Simulation summary

compound & space group & system & functional & remark & E_surf [J m⁻²] \\
\hline
MgSi4(CN2)3N4 & P2 & (100) surface & r²SCAN & - & 1.25 \\
Ti2WB4 (titanium tungsten boride) & Imm2 & (105) surface & r²SCAN & - & 3.44 \\
NOBF4(101) & P2_12_12_1 & - & r2SCAN+D3 & - & 0.21 \\
SrLa2O4 (strontium lanthanum oxide) & Fd-3m & (211) surface & r²SCAN & may be polar & 0.97 \\
Y2MgAu6 & I4/mmm & (116) surface & r²SCAN & - & 1.07 \\
GaGe2 (gallium germanide) & I4_1/amd & (102) surface & r²SCAN & - & 0.74 \\
NbTaTi2Ga2O12(100) & Cmm2 & - & r2SCAN+rVV10 & - & 1.27 \\
NdNiGe3 (neodymium nickel germanide) & Cmmm & (111) surface, treated as non-magnetic & r²SCAN & - & 1.17 \\
BaNi2Ge2 (barium nickel germanide) & I4/mmm & (105) surface, treated as non-magnetic & r²SCAN & - & 0.80 \\
CaY7N8 (calcium yttrium nitride) & Fm-3m & (100) surface & r²SCAN & - & 1.08 \\
PaS (protactinium sulfide) & Fm-3m & (100) surface & r²SCAN & - & 1.01 \\
Ca-Ir-In compound Ca2Ir3In & R-3m & (0001) surface & r²SCAN & - & 1.06 \\